Q: What does PBEsol ΔSCF on r²SCAN+rVV10 geometries give for an F atom (bonded to Si, and to Hf of the surface) of intact adsorbed SiF4 on hydroxylated monoclinic HfO2(001), with 7.6 bridging OH per nm² (coverage 0.95 per nm²) (remark: its lab check passed, but had no case like this)?
A: The core-level F 1s binding energy (from the vacuum level of the adsorbate-free surface, calibrated to one measured line) is 690.64 eV.

Q: What does PBEsol ΔSCF on r²SCAN+rVV10 geometries give for an F atom (bonded to W; F-W 1.87 Å) of intact adsorbed WF6 on clean W(110) surface (0.88 nm⁻² coverage) (remark: its lab check passed, but had no case like this; at best metastable, as a reacted form is lower; a charge-transfer final state, so the main line may lie higher)?
A: The core-level F 1s binding energy (from the Fermi level, calibrated to one measured line) is 683.99 eV.

Task: estimate the PBEsol ΔSCF on r²SCAN+rVV10 geometries result for an F atom (in C5HF6O2; bonded to C; one of 6 alike) of reacted hexafluoroacetylacetone (enol) (split into C5HF6O2 (on In) and H (on O)) on fluorinated bixbyite In2O3(111), with 3.4 bridging F per nm² (coverage 0.56 per nm²) (remark: its lab check passed, but had no case like this; other products may be lower).
Answer: core-level F 1s binding energy (from the vacuum level of the adsorbate-free surface, calibrated to one measured line) 693.50 eV

Task: estimate the HSE06 ΔSCF result for an added F atom (bonded to 1 Si at 1.78 Å; 0.6 Å into the amorphous SiO2 from the interface at the Si face (0001) of 4H-SiC) at a regular C-C bond with added 2 F (charge -2; 0.2 Å into the amorphous SiO2 from the interface at the Si face (0001) of 4H-SiC) in a stack of SiO2 on the polar faces of 4H-SiC (model 4) (remark: atoms' shifts narrowly missed their lab check; one small model of the interface; the passivant doesn't stay bonded at the defect).
Answer: core-level F 1s binding energy (from the valence band maximum of 4H-SiC, calibrated to one measured line) 681.76 eV

Q: What does PBEsol ΔSCF on r²SCAN+rVV10 geometries give for a surface F atom (bonded to Si of the adsorbate; 0.1 Å above the adsorbate-free surface's top heavy atom) beside reacted Si2H6 (split into H4Si (with no bond to the surface) and FH2Si (with F from the slab, on Si)) on Si(100)-(2×1), with one F on each dimer atom (coverage 0.85 per nm²) (remark: its lab check passed, but had no case like this; other products may be lower)?
A: The core-level F 1s binding energy (from the vacuum level of the adsorbate-free surface, calibrated to one measured line) is 691.81 eV.

Q: What does HSE06 ΔSCF on r²SCAN+rVV10 geometries give for an F atom (in F3S; bonded to S; F-S 1.56 Å; one of 2 alike) of reacted SF6 (split into F3S (on N), F (on N) and 2 × F (on Ga)) on GaN(10$\bar{1}$0) (clean surface) (1.01 nm⁻² coverage) (remark: its lab check passed, but had no case like this; other products may be lower; less sure, as electrons probably drifted into a level that the hole pulls down)?
A: The core-level F 1s binding energy (from the vacuum level of the adsorbate-free surface, calibrated to one measured line) is 692.19 eV.

Task: estimate the PBEsol ΔSCF on r²SCAN+rVV10 geometries result for a surface F atom (bonded to Al; 0.1 Å below the adsorbate-free surface's top heavy atom; one of 4 alike) beside intact adsorbed H2S on partially F-terminated AlN(0001) (three F to every four top Al atoms) (1.00 nm⁻² coverage) (remark: its lab check passed, but had no case like this; the slab has an unscreened polarization field; the slab's own field lowers the top's lines by roughly 0.55 eV against the substrate's; a bond of the surface opens).
Answer: core-level F 1s binding energy (from the vacuum level of the adsorbate-free surface, calibrated to one measured line) 690.57 eV

Task: estimate the PBEsol ΔSCF on r²SCAN+rVV10 geometries result for an F atom (bonded to 3 Pd of the surface) of reacted NF3 (split into F2N (on Pd) and F (on Pd)) on clean Pd(111) surface (0.95 nm⁻² coverage) (remark: its lab check passed, but had no case like this; other products may be lower).
Answer: core-level F 1s binding energy (from the Fermi level, calibrated to one measured line) 682.16 eV

Task: estimate the r²SCAN ΔSCF on r²SCAN+rVV10 geometries result for an F atom (in F5Mo; bonded to Mo, and to 2 La of the surface; F-Mo 1.93 Å, F-surface La 2.84 to 2.87 Å; one of 2 alike) of reacted MoF6 (split into F5MoO (with O from the slab, on La) and F (on La)) on bare hexagonal La$_2$O$_3$(0001) surface (0.83 nm⁻² coverage) (remark: its lab check passed, but had no case like this; other products may be lower; a little less sure, as it converged slowly).
Answer: core-level F 1s binding energy (from the vacuum level of the adsorbate-free surface, calibrated to one measured line) 690.88 eV